Computed values

SiHCl3/a-Al2O3 (7.2 F nm⁻²) (not dissociated, surface concentration 0.90E14 cm-2) was studied in r2SCAN+rVV10 (remark: one small patch, and a learned potential made the glass; the surface is metastable, as it has a lower form; at best metastable, as a reacted form is lower in r2SCAN+rVV10), where its shortest adsorbate–surface Cl–Al distance equals 2.59 angstrom, its largest-magnitude change in Si-Cl bond length on adsorption (signed) equals 0.075 angstrom and its largest-magnitude change in Si-H bond length on adsorption (signed) equals -0.008 angstrom.

AlCl3 adsorbed on Al-terminated RuAl(100) precovered with 13.0 F per nm² (1.07 nm² cell) was studied in rev-vdW-DF2 (remark: the surface itself rearranges; the layer rearranges into a higher form than its reference, and a lower one may exist), where its shortest Cl-Al distance (adsorbate Cl, surface Al) equals 2.38 angstrom and its largest Al-Cl bond length inside the adsorbate equals 2.27 angstrom.